First-principles data

CH3CNCH adsorbed on Ir(111) was studied in rev-vdW-DF2, where its shortest bond from adsorbate C to surface Ir equals 2.02 Å, its C-H bond length within the adsorbate equals 1.10 Å, its longest C-N bond length within the adsorbate equals 1.38 Å and its C-C bond length within the adsorbate equals 1.49 Å.